Computed values

formula & space group & case & theory & remark & ΔE$_{sub}$ [eV] \\
\hline
orthorhombic C$_3$Si$_2$Ti & #44 & Al$_{\mathrm{Si}}$, substituted fraction x = 1/10 & LDA & doubtful: it includes the strain energy of another functional's geometry & 1.53 \\
YAP (AlO$_3$Y) & - & La$_{\mathrm{Y}}$, substituted fraction x = 1/8 & mBEEF & doubtful: it includes the strain energy of another functional's geometry & 0.56 \\
tetragonal SScZr & #129 & Sb$_{\mathrm{Sc}}$, substituted fraction x = 1/8 & PBEsol & - & 1.76 \\
delta-Al$_3$Ni$_2$ & - & Si$_{\mathrm{Ni}}$, substituted fraction x = 1/18 & PET-OMat-S (machine-learned potential) & - & 1.63 \\
Nb5Si4 & P63/mcm & Ge substituting for Si (8-fold site), 1 in 16 & r²SCAN+SOC & - & 0.64 \\
delafossite CuLaO$_2$ & #166 & vanadium atom occupying a Cu lattice site, substituted fraction x = 1/8 & r²SCAN+rVV10 & - & 0.00 \\
monoclinic As$_3$Ga$_2$In$_2$P & #6 & Si$_{\mathrm{As}}$ (site 6 of 6), substituted fraction x = 1/12 & LDA & doubtful: it includes the strain energy of another functional's geometry & 1.29 \\
CaZr2TeO8 & Cmmm & Y substituting for Ca, 1 in 4 & optB88-vdW & doubtful: it includes the strain energy of another functional's geometry & -1.88 \\
Ta2VO6 & P42/mnm & Cl substituting for O (site 2 of 2), 1 in 24 & PBEsol & not the ground state & 3.96 \\
hexagonal Ta & #194 & Zr$_{\mathrm{Ta}}$ (16-fold site), substituted fraction x = 1/36 & BEEF-vdW & doubtful: it includes the strain energy of another functional's geometry & 0.03 \\
tetragonal Si$_3$SrZn$_4$ & #123 & Zr$_{\mathrm{Sr}}$, substituted fraction x = 1/4 & HSE06 & doubtful: it includes the strain energy of another functional's geometry & 2.22 \\
tetragonal HfInMg$_2$ & #123 & Ga$_{\mathrm{In}}$, substituted fraction x = 1/8 & PBEsol & - & -0.17 \\